Calculated properties

LaSH (space group P63/mmc); PBEsol (remark: without LO-TO splitting); highest zone-center phonon: 1088 cm-1
tetragonal germanium diselenide (GeSe2) (space group I-42d), -1.5% biaxial strain in the (110) plane; PET-MAD-S 1.6 (machine-learned potential); energy relative to the unstrained cell: 1.745 meV/atom; mean in-plane stress, positive in tension: -0.659 GPa
Sr3Be3Sb2AsH3 (space group R3); r²SCAN+D3(BJ)-ATM (remark: doubtful: it includes the strain energy of another functional's geometry); energy of mixing from SrBeAsH and SrBeSbH in the P3m1 structure: 7.085 meV/atom
orthorhombic WMo3N2 (space group Pmm2); HSE06; volume: 11.8 Å³/atom
monoclinic Al2Sc3N5 (space group C2/m); GW (G₀W₀@r²SCAN); theoretical smallest direct gap: 2.811 eV
tetragonal SnCaN2 (space group I-42d); HSE06; lowest optical phonon at the zone centre (negative if imaginary): 157.0 cm⁻¹
CoNi7 (space group Fm-3m); HSE06 (remark: doubtful; without LO-TO splitting); highest zone-center phonon: 317 cm-1
orthorhombic GaSc6N7 (space group Immm); HSE06 (remark: without LO-TO splitting); highest zone-center phonon: 699 cm-1
orthorhombic NiCu3La6 (space group Amm2), +0.5% uniaxial strain along [010]; HSE12s+SOC (remark: doubtful); density of states within about 0.2 eV of the Fermi level: 0.902 states/eV per atom
FrKBr2 (space group R-3m); r²SCAN+D3(BJ); hole mass (harmonic mean over directions): 1.357 m_e
tetragonal CuEuSF (space group P4/nmm); HSE06; magnetic moment: 1.75 μB/atom
orthorhombic MoTaN2 (space group Pmm2); PBEsol+DMFT; largest lasting moment of a d shell in the paramagnet: 0.139 μB; largest instantaneous moment of a d shell: 1.686 μB; mass enhancement of the quasiparticles: 1.089
monoclinic Mo2WS4Te2 (space group Cm), +2% uniaxial strain along [010]; rVV10; theoretical smallest direct gap: 1.126 eV
orthorhombic GaAl3Mo4Zr4 (space group Amm2), +1.2% biaxial strain in the (001) plane; PBEsol (remark: doubtful); energy relative to the unstrained cell: 4.715 meV/atom
tetragonal SnSi7 (space group P-4m2); PBEsol; volume: 21.6 Å³/atom
scheelite-type hafnium orthosilicate; PBEsol; theoretical smallest direct gap: 4.998 eV
trigonal Zn4S2SeTe (space group P3m1); BEEF-vdW; bulk modulus: 53 GPa
TiNbZn (space group Imm2); r2SCAN; formation energy: -0.08 eV/atom
monoclinic sulphur trioxide (SO3) (space group P21/c), +2% biaxial strain in the (010) plane; evGW@r²SCAN; theoretical band gap: 10.39 eV
rhombohedral Al2GaInO6 (space group R3m); evGW@r²SCAN; theoretical band gap: 4.99 eV
triclinic Al2MgSeS2Te (space group P1); SOGGA11-X; theoretical smallest direct gap: 5.079 eV
In3AlP2As2 (space group R3m); r2SCAN; volume: 25.7 Å³/atom
tetragonal CdMg3Te4 (space group P-4m2); PBEsol; lowest optical phonon at the zone centre (negative if imaginary): 34.98 cm⁻¹
hexagonal molybdenum dinitride (MoN2) (space group P-6m2), -2% biaxial strain in the (0001) plane; r2SCAN (remark: without LO-TO splitting); highest zone-center phonon: 1107 cm-1
cubic SnNiPtSc (space group F-43m); MS2; volume: 16.2 Å³/atom
tetragonal Co5NbTi4 (space group P4/mmm); MS-B86bl; density of states within about 0.2 eV of the Fermi level: 0.715 states/eV per atom; spin polarisation near the Fermi level: 33.74 %; largest spin moment on one atom: 1.183 μB
triclinic HfAg2Cs2Se3S (space group P1); ωB97X; theoretical band gap: 7.08 eV
rhombohedral Zn3PbSe3Te (space group R3m); PBEsol+D3(BJ); volume: 26.2 Å³/atom
tetragonal NiK2Sr2O2Te2 (space group I4/mmm); HISS (remark: not the ground state); magnetic moment: 0.22 μB/atom
orthorhombic ZnRh2Ba2 (space group Immm); PBEsol; resistivity at 300 K: 26.5 μΩ cm
tetragonal Ga2AlPAs2 (space group I-4m2), +2% uniaxial strain along [100]; LDA; energy relative to the unstrained cell: 3.227 meV/atom; uniaxial stress, positive in tension: 2.393 GPa
cubic PtV (space group Pm-3m); r²SCAN+SOC; magnetic moment: 1.27 μB/atom